Simulation summary

hexagonal WC (P-6m2, #187), substitutional titanium on the tungsten site, 1/18 substitution
functional: PBEsol
energy of substitution: 0.2 eV

Sr8Pd5Au (I-4), Ba substituting for Sr (next to 1 Au and 2 Pd), 1 in 16
functional: r2SCAN
energy of substitution: 0.0 eV

trirutile WV2O6, substitutional tantalum on the tungsten site, 1/4 substitution
functional: HSE06
remark: doubtful: it includes the strain energy of another functional's geometry
energy of substitution: -2.1 eV

alpha-TeO2 (P4_12_12, #92), substitutional palladium on the tellurium site, 1/8 substitution
functional: HSE06
energy of substitution: 3.8 eV